Computed values

- PtLa$_{2}$O$_{4}$ in I4/mmm: GGA-PBEsol ρ$_{calc}$ 8.711 g cm⁻³, mean nearest-neighbour distance 2.215 angstrom, unit-cell parameter a 4.031 angstrom, c lattice constant 12.60 angstrom, ⟨d⟩ from the Pt site to its 4 NNs 2.015 angstrom
- ZnCuZr$_{6}$ in Pm$\bar{3}$: SevenNet-0 (machine-learned potential) bulk modulus B 93 GPa
- Ga$_{3}$InSe$_{4}$ in P3m1, uniaxially strained by +0.75% along [11$\bar{2}$0]: PET-OMat-S+D3(BJ) (machine-learned potential) V/N 25.7 Å^3/atom
- GeSi$_{3}$O$_{8}$ in P3, (0001) in-plane biaxial strain of -2.4%: WC theoretical E$_{gap}$ 4.83 eV
- Ga3PAs2 in P3m1, +1.5% biaxial strain in the (0001) plane, other dimensions held: HSE06@PBE (remark: doubtful: the k-mesh, or the interpolation on it, may be too coarse) theoretical minimum vertical band gap 1.018 eV
- SnZrHf$_{2}$O$_{8}$ in P$\bar{4}$2m: AM05 theoretical E$_{gap}$ 3.76 eV
- SnPbSeTe in Pmn21, at 1.5 GPa: rev-vdW-DF2 unit-cell parameter a 4.397 angstrom, b-axis length 11.94 angstrom, c lattice constant 4.518 angstrom, ρ$_{calc}$ 7.455 g cm⁻³, mean nearest-neighbour distance 2.912 angstrom, min. Sn–1NN distance 2.758 angstrom
- Tl$_{2}$Cu$_{2}$SSe$_{3}$ in C2: GGA-PBEsol (remark: doubtful: it includes the strain energy of another functional's geometry) E$_{form}$ -0.19 eV atom⁻¹
- Sn$_{3}$S$_{4}$Se$_{2}$ in Cm: HSE06@PBE theoretical E$_{gap}$ 1.55 eV
- SnTe (tin(II) telluride), freestanding sheet, uniaxial ΔL/L$_{0}$ = -0.75% along the in-plane direction orthogonal to a shortest lattice vector: RPBE (remark: doubtful: the k-points may have missed a band edge, or a crossing of bands) E$_{vac}$ − E$_{CBM}$ 3.15 eV
- ZrHfN$_{2}$ in P$\bar{6}$m2, (0001) in-plane biaxial strain of -3.6%: GGA-PBEsol V/N 11.0 Å^3/atom
- Ga$_{7}$PAs$_{6}$ in R3: PET-MAD-S 1.6 (machine-learned potential) bulk modulus B 65 GPa
- NiCuAl in P3m1: EAM (force field) (remark: doubtful: it relaxed to a cell whose proportions differ from the given one's by over 8%) VRH shear modulus G 24.66 GPa, VRH Young's modulus 65.89 GPa, C$_{11}$ 109.6 GPa, C$_{12}$ 48.85 GPa, C$_{13}$ 38.93 GPa, C$_{33}$ 131.1 GPa
- RuCo4Si10 in R-3m, +3% uniaxial strain along [0001]: LAK average DOS within approximately ±0.4 eV of the Fermi level 0.326 states/eV per atom
- WZr in Cmmm, using the ZrTa cell parameters: r²SCAN bulk modulus B 125 GPa
- Zn2SSe in P-4m2: GGA-PBEsol E$_{form}$ -0.74 eV atom⁻¹